With rev-vdW-DF2//r²SCAN+rVV10, we obtain for the reaction O-Ru(C5H5)* + O3 → O-Ru(C5H5O3)* (oxidant's insertion; following O-H* + RuCp2 → O-Ru(C5H5)* + CpH; the grafted Ru is bonded to one O and one OH of the surface) on alpha-cristobalite SiO2 (101) surface, single silanol coverage 4.9 /nm² (1.63 nm² supercell) (remark: not checked against measurements; its electronic state is in doubt; the surface has already gained unpaired spins) a ΔE_ads before reaction (negative if bound) of -0.96 eV.